formula & space group & system & method & remark & result \\
\hline
Mg2AgLa & Fm-3m & - & DFT (PBE) & - & volume 24.1 Å³ per atom \\
delafossite AgInO$_{2}$ & R$\bar{3}$m, rhombohedral & neutral fluorine interstitial defect, pure-element reservoirs, 28-atom supercell & PBE+D3(BJ) & doubtful: it includes the strain energy of another functional's geometry & formation energy -1.18 eV \\
ordered Ta$_{0.5}$Nb$_{0.5}$Ru & P4/mmm, tetragonal & - & DFT (PBE) & - & volume 16.1 Å³ per atom \\
Li2TaSbO6 & R-3 & (11-20) surface, 10.4 Å film & DFT (PBE) & - & surface energy 1.20 J/m² \\